Calculated properties

compound, symmetry, theory, result
Sr₃Zr₂O₇, No. 139, HSE06, "electron complexity factor (HSE06) 2.7; effective mass m* of electrons along the axis of smallest mass from the HSE06 hybrid functional 0.36 m_e; effective mass m* of electrons along the axis of largest mass from the HSE06 hybrid functional 36.39 m_e; smallest HSE06-calculated vertical energy difference between the electron band and the next band near the CB edge 0.17 eV; assured electron Fermi-surface complexity factor Nv*K* at the HSE06 level 2.7; assured m*_DOS,e (HSE06) 1.04 m_e"
CaHfN₂, No. 166, HSE06, "electron complexity factor (HSE06) 4.4; effective mass m* of electrons along the axis of smallest mass from the HSE06 hybrid functional 0.30 m_e; effective mass m* of electrons along the axis of largest mass from the HSE06 hybrid functional 0.32 m_e; assured electron Fermi-surface complexity factor Nv*K* at the HSE06 level 4.4; assured m*_DOS,e (HSE06) 0.83 m_e; min[E_CB2(k) − E_CB1(k)] for k near the CBM (HSE06, up to 5 eV) 4.96 eV"